{"compound": "MnNi3O4", "space_group": "P2/m, #10", "method": "PBEsol", "cell length a [angstrom]": 2.974, "unit-cell edge length b [angstrom]": 5.871, "cell length c [angstrom]": 4.161}
{"compound": "MgSiN2", "space_group": "R-3m, #166", "method": "LDA", "remark": "doubtful: it includes the strain energy of another functional's geometry", "ΔEf [eV/atom]": -1.32}
{"compound": "TiTaC(11-20)", "space_group": "P3m1, #156", "system": "10.7 Å thin film", "method": "optB88-vdW", "near-Fermi-level density of states (DOS, window half-width ≈ 0.2 eV) [states/eV per atom]": 0.810}
{"compound": "ordered Hf0.6Zr0.4N", "space_group": "C2/m, #12", "method": "PET-MAD-S 1.6 (machine-learned potential)", "compression modulus [GPa]": 219}